r2SCAN on HSE06 geometries run on hexagonal boron nitride, magnesium on the boron site (Mg_B), at the measured lattice, charge +1, spin 1, about C3v symmetry, nucleus: B with 3 N at 1.44 to 1.45 Å, 3.82 Å from the atom with the most spin, mean of 3 alike (remark: in a test radical the isotropic part was over 25% off the all-electron value) finished: a_iso(¹¹B) = -1.11 MHz, b(¹¹B) (A∥ = a + 2b) = 0.24 MHz